Calculated properties

tetragonal Ta2W2Cu in I4/mmm was studied in r²SCAN, where its minimum optical phonon frequency ω_min at the Γ point (imaginary modes negative) equals 100.8 cm⁻¹, its ρ_ph(300 K) in the ab plane equals 32.22 μΩ·cm, its c-axis resistivity due to electron-phonon scattering at 300 K equals 48.95 μΩ·cm, its electron-phonon mass enhancement parameter λ equals 0.626 and its electron mean free path (EMFP) at 300 K equals 4.781 nm.
Within MEAM (force field), B19 VPt in Pmma (+4.5% uniaxial strain along [001], other dimensions held) is found to have a minimum optical phonon frequency ω_min at the Γ point (imaginary modes negative) of 76.48 cm⁻¹.
Within PET-OMAD-S (machine-learned potential), chalcopyrite ZnGeSb2 (-1.5% biaxial strain parallel to (001)) is found to have a minimum optical phonon frequency ω_min at the Γ point (imaginary modes negative) of 49.44 cm⁻¹.
Within GGA-PBEsol, CuInBr4 in I-4 is found to have a minimum optical phonon frequency ω_min at the Γ point (imaginary modes negative) of 37.06 cm⁻¹.
Within WC, cubic RbMgCl3 in Pm-3m ((110) biaxial strain, ε_∥ = +1%, ε_⊥ = 0) is found to have a minimum optical phonon frequency ω_min at the Γ point (imaginary modes negative) of 62.43 cm⁻¹.
YAuSe2 in C2/m was studied in GGA-PBEsol, where its minimum optical phonon frequency ω_min at the Γ point (imaginary modes negative) equals 50.03 cm⁻¹, its mean high-frequency relative permittivity equals 7.038 and its n_∞ (orientational average) equals 2.653.
wurtzite BeTe in P63mc (pressure: 1 GPa) was studied in GFN1-xTB (tight binding), where its minimum optical phonon frequency ω_min at the Γ point (imaginary modes negative) equals 87.22 cm⁻¹.
Within GGA-PBEsol, trigonal MnNi3Ga2 in P-3m1 (-0.75% biaxial strain parallel to (0001)) is found to have a minimum optical phonon frequency ω_min at the Γ point (imaginary modes negative) of 100.1 cm⁻¹.
Within HSE, cubic VRuCuZn in F-43m (remark: doubtful) is found to have a minimum optical phonon frequency ω_min at the Γ point (imaginary modes negative) of 152.7 cm⁻¹.
tetragonal RhPb2 in I4/mcm (at the lattice parameters of RhSn2) was studied in HISS, where its minimum optical phonon frequency ω_min at the Γ point (imaginary modes negative) equals 87.90 cm⁻¹.
Within PET-OMat-S (machine-learned potential), tetragonal In4Ga3AlP8 in P-4m2 is found to have a minimum optical phonon frequency ω_min at the Γ point (imaginary modes negative) of 42.64 cm⁻¹, a mean κ_lat (T = 300 K) of 34.09 W/(m K), a phonon thermal conductivity κ_ph in the plane normal to c at 300 K of 39.21 W/(m K), a c-axis lattice thermal conductivity at 300 K of 23.86 W/(m K) and an average κ_L at 300 K (isotopically pure) of 34.68 W/(m K).
tetragonal Au3P2 in P-4m2 was studied in GGA-PBEsol, where its minimum optical phonon frequency ω_min at the Γ point (imaginary modes negative) equals 17.16 cm⁻¹.
tetragonal BeZnSe2 in I-42d was studied in GGA-PBEsol, where its minimum optical phonon frequency ω_min at the Γ point (imaginary modes negative) equals 84.78 cm⁻¹, its mean κ_lat (T = 300 K) equals 17.59 W/(m K), its phonon thermal conductivity κ_ph in the plane normal to c at 300 K equals 17.73 W/(m K), its c-axis lattice thermal conductivity at 300 K equals 17.30 W/(m K) and its average κ_L at 300 K (isotopically pure) equals 18.98 W/(m K).
Within GGA-PBEsol, tetragonal TiNbVBi in I4/mmm (-0.5% biaxial strain parallel to (100)) is found to have a minimum optical phonon frequency ω_min at the Γ point (imaginary modes negative) of 73.51 cm⁻¹.
monoclinic LiHg2TlSe2S2 in C2 was studied in MACE-MPA-0 (machine-learned potential), where its minimum optical phonon frequency ω_min at the Γ point (imaginary modes negative) equals 23.15 cm⁻¹.
Within GGA-PBEsol, Ca2Ta2O7 in P-1 (on the lattice of Ca2V2O7) is found to have a minimum optical phonon frequency ω_min at the Γ point (imaginary modes negative) of 47.66 cm⁻¹, a mean high-frequency relative permittivity of 3.816 and a n_∞ (orientational average) of 1.953.
Within rVV10, orthorhombic AuF2 in Cmce is found to have a minimum optical phonon frequency ω_min at the Γ point (imaginary modes negative) of 56.38 cm⁻¹.
cubic NbFe5 in F-43m (pressure: 6 GPa) was studied in PET-OMat-S (machine-learned potential), where its minimum optical phonon frequency ω_min at the Γ point (imaginary modes negative) equals 139.9 cm⁻¹.
Within HSE, monoclinic ordered Ta0.75Nb0.25Al in Pm is found to have a minimum optical phonon frequency ω_min at the Γ point (imaginary modes negative) of 81.99 cm⁻¹.
hexagonal TaAuAl in P-62m was studied in SevenNet-0 (machine-learned potential), where its minimum optical phonon frequency ω_min at the Γ point (imaginary modes negative) equals 25.42 cm⁻¹.
Within MACE-MPA-0 (machine-learned potential), trigonal CuAsS in P-3m1 ((10-10) biaxial strain, ε_∥ = -2.4%, ε_⊥ = 0) is found to have a minimum optical phonon frequency ω_min at the Γ point (imaginary modes negative) of 40.20 cm⁻¹.
Within r²SCAN, KGaSnS4 in I-4 (+1.5% biaxial strain in the (001) plane) is found to have a minimum optical phonon frequency ω_min at the Γ point (imaginary modes negative) of 74.17 cm⁻¹, a mean high-frequency relative permittivity of 4.402, a n_∞ (orientational average) of 2.098 and an optical birefringence (extraordinary minus ordinary) of -0.068.
Within HSE06+D3, monoclinic ScSeF in C2/m is found to have a minimum optical phonon frequency ω_min at the Γ point (imaginary modes negative) of 88.00 cm⁻¹.
Within r²SCAN, tetragonal Tl2SrSnTe4 in I-42m is found to have a minimum optical phonon frequency ω_min at the Γ point (imaginary modes negative) of 22.43 cm⁻¹.